First-principles data

Task: estimate the DFT (r2SCAN) result for potassium tetraperoxovanadate(V) (I-42m).
Answer: largest longitudinal e 0.27 C/m², largest longitudinal d 8.6 pC/N, largest shear d 30.1 pC/N, size of hydrostatic d 0.0 pC/N, largest longitudinal g 104 mV m/N and largest thickness coupling k2 1.5 %

Q: What does DFT (r2SCAN) give for Ag2SiS3 (Cmc21)?
A: The largest longitudinal e is 0.25 C/m², the largest longitudinal d is 7.8 pC/N, the largest shear d is 21.3 pC/N, the size of hydrostatic d is 2.4 pC/N, the largest longitudinal g is 94.3 mV m/N and the largest thickness coupling k2 is 1.1 %.

Task: estimate the r2SCAN+rVV10 and r2SCAN result for Ag₂SnTeS₂ (Cmc2₁).
Answer: largest longitudinal e 0.24 C/m², largest longitudinal d 9.0 pC/N, largest shear d 17.0 pC/N, size of hydrostatic d 2.8 pC/N, largest longitudinal g 74.6 mV m/N and largest thickness coupling k2 0.6 %

Task: estimate the DFT (r2SCAN) result for Na₄MgGe₂Se₆ (C2).
Answer: largest longitudinal e 0.06 C/m², largest longitudinal d 1.7 pC/N, largest shear d 3.7 pC/N, size of hydrostatic d 0.2 pC/N, largest longitudinal g 17.0 mV m/N and largest thickness coupling k2 0.1 %

Q: What does DFT (r2SCAN) give for Ga₂SiSe (I-42d)?
A: The largest longitudinal e is 0.46 C/m², the largest longitudinal d is 4.8 pC/N, the largest shear d is 8.5 pC/N, the size of hydrostatic d is 0.0 pC/N, the largest longitudinal g is 37.0 mV m/N and the largest thickness coupling k2 is 1.3 %.

Q: What does DFT (r2SCAN) give for Zn₄P₆N₁₂Se (I-43m)?
A: The largest longitudinal e is 0.14 C/m², the largest longitudinal d is 0.7 pC/N, the largest shear d is 1.2 pC/N, the size of hydrostatic d is 0.0 pC/N, the largest longitudinal g is 9.7 mV m/N and the largest thickness coupling k2 is 0.1 %.

Task: estimate the r2SCAN+rVV10 and r2SCAN result for Ag₃VSe₃S (R3m).
Answer: largest longitudinal e 0.11 C/m², largest longitudinal d 11.8 pC/N, largest shear d 20.3 pC/N, size of hydrostatic d 1.7 pC/N, largest longitudinal g 197 mV m/N and largest thickness coupling k2 0.7 %

Task: estimate the r2SCAN and PBEsol+U result for Cu₂MnHfS₄ (I-42m).
Answer: largest longitudinal e 0.13 C/m², largest longitudinal d 2.8 pC/N, largest shear d 4.9 pC/N, size of hydrostatic d 0.0 pC/N, largest longitudinal g 29.4 mV m/N and largest thickness coupling k2 0.2 %

Q: What does DFT (r2SCAN) give for FeGe₄P₄ (P1)?
A: The largest longitudinal e is 0.27 C/m², the largest longitudinal d is 1.6 pC/N, the largest shear d is 2.7 pC/N, the size of hydrostatic d is 1.5 pC/N, the largest longitudinal g is 8.7 mV m/N and the largest thickness coupling k2 is 0.2 %.

Q: What does DFT (r2SCAN) give for NiSi₃P₄ (I-42m)?
A: The largest longitudinal e is 0.69 C/m², the largest longitudinal d is 3.9 pC/N, the largest shear d is 7.3 pC/N, the size of hydrostatic d is 0.0 pC/N, the largest longitudinal g is 23.2 mV m/N and the largest thickness coupling k2 is 1.2 %.

Task: estimate the r2SCAN+rVV10 and r2SCAN result for SrCaMgAsP (Cmc2₁).
Answer: largest longitudinal e 0.62 C/m², largest longitudinal d 19.0 pC/N, largest shear d 26.3 pC/N, size of hydrostatic d 6.3 pC/N, largest longitudinal g 124 mV m/N and largest thickness coupling k2 5.0 %

Task: estimate the DFT (r2SCAN) result for Cu₂ZnSiTeS₃ (Cm).
Answer: largest longitudinal e 0.14 C/m², largest longitudinal d 1.8 pC/N, largest shear d 2.4 pC/N, size of hydrostatic d 0.6 pC/N, largest longitudinal g 21.0 mV m/N and largest thickness coupling k2 0.2 %

Q: What does DFT (r2SCAN) give for germanium(IV) oxide (Ama2)?
A: The largest longitudinal e is 0.23 C/m², the largest longitudinal d is 5.7 pC/N, the largest shear d is 12.6 pC/N, the size of hydrostatic d is 0.4 pC/N, the largest longitudinal g is 123 mV m/N and the largest thickness coupling k2 is 2.1 %.

Task: estimate the DFT (r2SCAN) result for strontium metasilicate (P2₁2₁2₁).
Answer: largest longitudinal e 0.12 C/m², largest longitudinal d 1.6 pC/N, largest shear d 4.0 pC/N, size of hydrostatic d 0.0 pC/N, largest longitudinal g 18.3 mV m/N and largest thickness coupling k2 0.1 %

Task: estimate the DFT (r2SCAN) result for Ca₃ZnO₄ (Pmn2₁).
Answer: largest longitudinal e 1.72 C/m², largest longitudinal d 15.1 pC/N, largest shear d 15.2 pC/N, size of hydrostatic d 7.0 pC/N, largest longitudinal g 97.6 mV m/N and largest thickness coupling k2 13.7 %

Q: What does DFT (r2SCAN) give for SrB₄S₇ (Pmn2₁)?
A: The largest longitudinal e is 0.19 C/m², the largest longitudinal d is 1.2 pC/N, the largest shear d is 1.1 pC/N, the size of hydrostatic d is 0.7 pC/N, the largest longitudinal g is 12.3 mV m/N and the largest thickness coupling k2 is 0.2 %.

Q: What does r2SCAN+rVV10 and r2SCAN give for AgC12N2H8Cl (C2)?
A: The largest longitudinal e is 0.21 C/m², the largest longitudinal d is 11.3 pC/N, the size of hydrostatic d is 4.9 pC/N, the largest longitudinal g is 299 mV m/N, the largest thickness coupling k2 is 3.7 % and the largest clamped film e31f is 0.10 C/m².

Q: What does r2SCAN+U and HSE06 give for calcium chromate(V) (C2)?
A: The largest longitudinal e is 0.83 C/m², the largest longitudinal d is 12.1 pC/N, the largest shear d is 22.6 pC/N, the size of hydrostatic d is 1.3 pC/N, the largest longitudinal g is 52.7 mV m/N and the largest thickness coupling k2 is 2.1 %.

Task: estimate the DFT (r2SCAN) result for Mg2ZnP2 (P3m1).
Answer: largest longitudinal e 2.10 C/m², largest longitudinal d 24.8 pC/N, largest shear d 31.7 pC/N, size of hydrostatic d 9.6 pC/N, largest longitudinal g 85.2 mV m/N and largest thickness coupling k2 15.1 %

Q: What does r2SCAN+rVV10 and r2SCAN give for ordered ZnSnSb₀.₅P₁.₅ (C2)?
A: The largest longitudinal e is 0.06 C/m², the largest longitudinal d is 0.5 pC/N, the largest shear d is 1.1 pC/N, the size of hydrostatic d is 0.3 pC/N, the largest longitudinal g is 3.9 mV m/N and the largest thickness coupling k2 is 0.0 %.

Task: estimate the DFT (r2SCAN) result for defect chalcopyrite HgAl₂Se₄.
Answer: largest longitudinal e 0.30 C/m², largest longitudinal d 5.4 pC/N, largest shear d 9.9 pC/N, size of hydrostatic d 0.0 pC/N, largest longitudinal g 53.9 mV m/N and largest thickness coupling k2 1.2 %

Task: estimate the r2SCAN+rVV10 and r2SCAN result for In₂Se₅ (Cc).
Answer: largest longitudinal e 0.51 C/m², largest longitudinal g 248 mV m/N, largest thickness coupling k2 7.4 % and largest clamped film e31f 0.94 C/m²

Task: estimate the DFT (r2SCAN) result for Ba6Nb2O11 (P1).
Answer: largest longitudinal e 0.20 C/m², largest longitudinal d 2.4 pC/N, largest shear d 5.1 pC/N, size of hydrostatic d 0.6 pC/N, largest longitudinal g 11.9 mV m/N and largest thickness coupling k2 0.1 %

Task: estimate the DFT (r2SCAN) result for ZnBe2Te3 (Cc).
Answer: largest longitudinal e 0.21 C/m², largest longitudinal d 2.4 pC/N, largest shear d 4.0 pC/N, size of hydrostatic d 0.1 pC/N, largest longitudinal g 29.1 mV m/N and largest thickness coupling k2 0.5 %

Q: What does r2SCAN+rVV10 and r2SCAN give for PNF₂ (Cmc2₁)?
A: The largest longitudinal e is 0.29 C/m², the largest longitudinal d is 4.4 pC/N, the largest shear d is 6.1 pC/N, the size of hydrostatic d is 0.1 pC/N, the largest longitudinal g is 98.6 mV m/N and the largest thickness coupling k2 is 2.4 %.

Q: What does r2SCAN+rVV10 and r2SCAN give for TeSe₃O (P1)?
A: The largest longitudinal e is 1.29 C/m², the largest longitudinal d is 75.2 pC/N, the largest shear d is 130 pC/N, the size of hydrostatic d is 50.4 pC/N, the largest longitudinal g is 370 mV m/N and the largest thickness coupling k2 is 39.6 %.

Q: What does r2SCAN+rVV10 and r2SCAN give for Pb₁₅TiO₁₇ (Pmm2)?
A: The largest longitudinal e is 0.29 C/m², the largest longitudinal d is 7.6 pC/N, the largest shear d is 9.7 pC/N, the size of hydrostatic d is 6.8 pC/N, the largest longitudinal g is 88.0 mV m/N and the largest thickness coupling k2 is 1.6 %.

Task: estimate the DFT (r2SCAN) result for SrMgF4 (Cmc21).
Answer: largest longitudinal e 0.88 C/m², size of hydrostatic d 2.1 pC/N, largest longitudinal g 143 mV m/N, largest thickness coupling k2 6.6 %, largest shear thickness coupling k2 35.3 % and largest clamped film e31f 1.74 C/m²

Task: estimate the DFT (r2SCAN) result for BaH₂TeO₂F₄ (Pmn2₁).
Answer: largest longitudinal e 0.30 C/m², largest longitudinal d 11.4 pC/N, largest shear d 24.8 pC/N, size of hydrostatic d 2.5 pC/N, largest longitudinal g 104 mV m/N and largest thickness coupling k2 1.5 %

Q: What does r2SCAN+rVV10 and r2SCAN give for Ba₂Ca₂BiSbSe (I4mm)?
A: The largest longitudinal e is 0.09 C/m², the largest longitudinal d is 1.3 pC/N, the largest shear d is 2.7 pC/N, the size of hydrostatic d is 0.5 pC/N, the largest longitudinal g is 7.6 mV m/N and the largest thickness coupling k2 is 0.1 %.

Q: What does DFT (r2SCAN) give for CeHf₇O₁₆ (P1)?
A: The largest longitudinal e is 1.77 C/m², the largest longitudinal d is 4.8 pC/N, the largest shear d is 7.6 pC/N, the size of hydrostatic d is 7.8 pC/N, the largest longitudinal g is 21.4 mV m/N and the largest thickness coupling k2 is 4.1 %.

Task: estimate the r2SCAN+rVV10 and r2SCAN result for Ba₄O₃ (P-43m).
Answer: largest longitudinal e 0.11 C/m², largest longitudinal d 4.1 pC/N, largest shear d 7.1 pC/N, size of hydrostatic d 0.0 pC/N, largest longitudinal g 21.4 mV m/N and largest thickness coupling k2 0.1 %